DFT results

formula, space group, functional, result
AlBe2LiS4, No. 121, DFT (r2SCAN), energy separation ΔE to the next valence band 0.00 eV
bismuth copper selenium oxide (BiCuOSe), No. 129, DFT (r2SCAN), Cu quadrupolar coupling constant C_Q (absolute value) 4.64 MHz; highest NQR transition frequency for Cu 2.32 MHz; electric field gradient V_zz at O -0.16 ×10²¹ V/m²; η_Q(O) 0.00; O quadrupolar coupling constant C_Q (absolute value) 0.099 MHz; highest NQR transition frequency for O 0.030 MHz